At the r²SCAN+rVV10 level, Sb2AsSe2 (No. 12) shows an E_form of -0.20 eV/atom.